First-principles data

At the RPBE//rev-vdW-DF2 level, the reaction Al(CH3)2(Cp)* → Al(CH3)2* + (Cp)* on Al/Ni-terminated NiAl(110) (remark: no saddle was found on the path) shows an Ea,app along the proposed path (gas-phase reactant as reference) of 0.47 eV.